DFT results

revPBE gives CeCu2Si2 (I4/mmm) a spin moment of Ce of 0.43 μB. When it is measured, the ordered moment is 0.1 μB (for Ce, spin-density wave, stoichiometric, approximate, neutron scattering).